* single gas-phase pair of neutral Cr and Sb atoms, ΔE = E_pair − ΣE_atom, lowest electronic state identified: scalar-relativistic MP2 (remark: not checked against measurements) energy relative to the separated atoms at R = 1 Å 166.9 eV, energy relative to the separated atoms at R = 1.1 Å 111.1 eV, energy relative to the separated atoms at R = 1.2 Å 71.54 eV, energy relative to the separated atoms at R = 1.3 Å 48.04 eV, energy relative to the separated atoms at R = 1.4 Å 31.86 eV, energy relative to the separated atoms at R = 1.5 Å 21.03 eV
* TiC(311) in Fm-3m, relaxed 1×1 slab with C and Ti terminations, thickness 15.7 Å, interlayer spacing at the cut 0.65 Å, Ti-terminated surface, C at a depth of 1.72 Å from the outermost atom: DFT (r2SCAN) (remark: may depend on the slab's thickness; r2SCAN probably overstates the clean faces' magnetism) atomic displacement along the outward surface normal from the bulk-truncated position 0.07 angstrom, in-plane shift Δr∥ from the bulk lattice site 0.01 angstrom, q_Bader -1.90 e, minimum C-Ti distance 2.011 angstrom, atomic magnetic moment 0.02 μB
* an O vacancy in amorphous In-Ga-Zn oxide (In:Ga:Zn = 2:1:1): DD-PBE0 (remark: a learned potential made the glass; not checked against measurements; some of its traps are shallow in r2SCAN, and may ionise in a larger cell) site-to-site standard deviation of the +2/0 thermodynamic transition level 0.35 eV, spread (1σ) of the +2/0 defect transition level over sites, once any downhill hop has occurred in each charge state 0.32 eV, inter-site standard deviation of the ε(+2/0) transition level, same-site charge states 0.31 eV
* a-Al2O3 on a-InGa3Zn2O8, added W atom (bonded to 5 O at 1.81 to 1.97 Å; 2.3 Å into the amorphous InGa3Zn2O8 from the interface) at W on Ga's site with added H (charge +3; spin moment 1 μB; 2.7 Å into the amorphous InGa3Zn2O8 from the interface) in a stack: hybrid DFT (HSE06) (remark: one small model of the interface; includes a wider rearrangement of the stack; a lower structure may be missing) net charge on W from ground-state IAO population analysis 1.82 e
* Ge-doped polar orthorhombic (Pca2_1) Hf0.5Zr0.5O2 with Ge on 3.12% of the cation sites and uncompensated vacancies on 3.12% of the O sites, zero external stress, single Zr16Hf15GeO62 SQS cell, concerted ferroelectric switching by O migration across the cation layers via Pbcm: HSE06 on r2SCAN+rVV10 geometries (remark: not checked against measurements) polarisation switching barrier 167.7 meV per formula unit
* single gas-phase pair of neutral N and Nb atoms, ΔE = E_pair − ΣE_atom, lowest electronic state identified: scalar-relativistic ωB97M-V (remark: not checked against measurements) energy relative to the separated atoms at R = 0.15 Å 9481.2 eV, energy relative to the separated atoms at R = 0.2 Å 5566.7 eV, energy relative to the separated atoms at R = 0.25 Å 3563.9 eV, energy relative to the separated atoms at R = 0.3 Å 2348.7 eV, energy relative to the separated atoms at R = 0.35 Å 1598.3 eV, energy relative to the separated atoms at R = 0.4 Å 1123.6 eV
* cyclo[C(CH2CH3)(Si)CHCHCHCH] adsorbed on Ni/Si-terminated NiSi(010) (axes b < a < c): rev-vdW-DF2 total net Bader charge summed over the adsorbate atoms -1.07 e, change in work function due to adsorption of one adsorbate per 1.16 nm² -0.78 eV, upper end of the adsorbate's harmonic vibrational spectrum 3085 cm-1
* OH-terminated m-HfO2(-111) (terminal OH: 2.3 nm⁻², bridging OH: 2.3 nm⁻²), surface Hf atom (bonded to 6 O, and to S of the adsorbate; 1.8 Å below the adsorbate-free surface's top heavy atom) beside intact adsorbed EtSH, coverage = 0.76/nm2: PBEsol ΔSCF on r2SCAN+rVV10 geometries (remark: its lab check passed, but had no case like this; its calibration, in a metal, may not carry over; less sure for a transition metal in a compound) Hf 4f7/2 XPS binding energy referred to the vacuum level of the surface before adsorption and calibrated to a single measured peak 21.07 eV
* wurtzite CdSe, substitutional boron impurity at the selenium site: hybrid DFT (HSE06) zero-phonon line energy E_ZPL for capture of a hole by the defect with charge -1 1.17 eV, Franck–Condon relaxation energy on hole trapping by the -1 charge state 0.51 eV, avg. phonon energy (h⁺ capture at q = -1) 15 meV, lower bound to the Huang-Rhys S factor for hole capture at a centre in charge state -1 33.5, classical barrier height Eb for nonradiative h⁺ capture at q = -1 0.21 eV, emission peak energy for radiative hole capture in charge state -1 0.66 eV
* AlH(CH3)2 on Al/Ni-terminated NiAl(110): detailed balance with unit sticking on optB88-vdW//rev-vdW-DF2 (remark: the same calculation in rev-vdW-DF2 missed its lab check on binding energies) lg(k_des/s⁻¹) at T = 200 °C -0.7, lg(k_des/s⁻¹) at T = 300 °C 2.3, lg(k_des/s⁻¹) at T = 400 °C 4.5
* O vacancy in an Pt(111)/monoclinic HfO2(010)/Pt(111) stack, monoclinic HfO2 region, 9.7 Å away from the last atomic plane of the electrode at interface 1, bonded to 3×Hf, 9.4×10¹³ cm⁻²: LAK (remark: one site in one model; includes a false magnetism of the electrode) defect charge state q at the Fermi level of the electrode 2 e, Bader electrons gained by the electrode from the defect 0.85
* electron-impact polar dissociation of SI gas to I⁻ + S⁺: B2GP-PLYP-D3(BJ)//ωB97X-D3(BJ) (remark: not checked against measurements) 0 K thermochemical limit for the reaction 9.45 eV
* bare Pt(111), ordered monolayer of the thiol C6H6S (R-SH → RS* + ½ H2, R = phenyl): rev-vdW-DF2 (remark: this kind of calculation missed its lab check) surface density that minimises the energy per adsorbed molecule (3.75, 4.28 and 5 compared) 3.75 molecules/nm²
* the reaction CH3C(C)CH2* → CH3C(C)CH* + H* on Rh(111): optB88-vdW//rev-vdW-DF2 (remark: not checked against measurements) reaction energy at infinite separation of the adsorbed species 0.09 eV
* β-Ga2O3 in C2/m, interstitial N: DD-RSH-CAM (remark: a lower state may be missing; the host's gap may be too wide; this method missed its lab check) trap level Et − Ev (3+/+) 2.72 eV, trap depth Ec − Et (3+/+) 3.03 eV, trap level Et − Ev (+/0) 3.31 eV, trap depth Ec − Et (+/0) 2.45 eV
* conversion of adsorbed RuCl2(CO)3 and adsorbed aluminum into adsorbed RuCl(CO)3 and adsorbed AlCl on Ru(0001): rev-vdW-DF2 breaking Ru-Cl bond distance at the TS 3.37 angstrom, d(Cl–Al) at the transition state for the incipient bond 2.69 angstrom, magnitude of the imaginary frequency at the transition state in the rigid-slab approximation 110 cm-1, total net Bader charge of the adsorbed species in the TS geometry -0.19 e, zero-point energy contribution to the forward activation barrier -0.01 eV
* zircon-type ZrSiO4, hydrogen interstitial neighboring a hydrogen interstitial, most stable configuration of each charge state: DD-r2SCAN (remark: the pair may not be bound; not checked against measurements) trap level Et − Ev (0/2−) 6.42 eV, pressure dependence of the (0/-2) level above EV, d(ET − EV)/dP 9 meV/GPa, rate of change with pressure of EC − ET for the (0/-2) level 17 meV/GPa
* hydrogen-terminated (100) surface of Si0.5Ge0.5 in the 2×1 reconstruction, each dimer atom singly capped, following adsorption of 0.8 oxygen atoms per square nanometer, reaction H2O(g) → O(surface) + H2(g), simulation cell with a 1.23 nm² cross-section parallel to the surface: RPBE//r2SCAN+rVV10 (remark: r2SCAN+rVV10 missed its lab check on metals; a rebuilt layer, which a real surface needn't reach; one random arrangement of the alloy) mean ΔE_rxn from zero up to this coverage -0.61 eV
* InGaZnO4 (amorphous), In atom (bonded to 6 O; to 5 O without the defect; 2.60 Å from the defect) at interstitial H (charge +1; as a hydroxyl; nearest metals Zn at 2.5 Å, Ga at 2.5 Å, In at 2.6 Å, Zn at 2.6 Å and In at 2.9 Å): LAK on r2SCAN geometries (remark: such values missed their lab check, which had only other elements; a learned potential made the glass; includes a lasting rearrangement of the glass) C_Q (e²qQ/h) of ¹¹⁵In 361 MHz
* Cu in Fm-3m, cleavage through a sheet of Mn on Cu sites in the (111) plane, 4.52 Mn per nm² or 1 per 4 primitive cells of the plane, neutral cell, cut between atomic planes 2.06 Å apart: DFT (r2SCAN) (remark: not checked against measurements) relaxed cleavage energy (sum over both faces) 2.99 J m⁻²
* a-In-Zn-O (cation ratio In:Zn = 1:1), O atom (bonded to 1 In and 3 Zn; 2.61 Å from the defect) at an O vacancy holding one H (charge -1; as H on metal; the missing O was bonded to 4 In; nearest metals In at 1.9 Å, In at 2.1 Å, In at 2.3 Å, In at 2.6 Å and Zn at 3.1 Å): LAK on r2SCAN geometries (remark: such values missed their lab check; a learned potential made the glass; it may ionize in a larger cell; metals trap two of the electrons, and in HSE06 such forms are almost never as stable as charge +1; the sign means little, as η is near 1) ¹⁷O QCC (C_Q) -1.95 MHz
* gas-phase DEA reaction RhBr(CO)2 + e⁻ → Rh(CO)2 + Br⁻: r2SCAN-D4//ωB97X-D3(BJ) (remark: not checked against measurements) 0 K thermochemical limit for the reaction 0.01 eV
* the gas-phase reaction P(SiH3)3 → P(SiH3)2 + SiH3: ωB97M-V//PBE0-D3(BJ) reaction enthalpy for bond cleavage at 298 K 314.1 kJ mol⁻¹, Gibbs energy change on reaction at 298 K and 1 bar 264 kJ mol⁻¹, Gibbs energy change on reaction at 500 K and 1 bar 229 kJ mol⁻¹, Gibbs energy change on reaction at 700 K and 1 bar 194 kJ mol⁻¹
* AlN, v_{Al}-mediated Sc_{Al} diffusion, path: the lowest for long-range travel within one plane, charge -3: DFT (r2SCAN) (remark: not checked against measurements) diffusion energy barrier 2.50 eV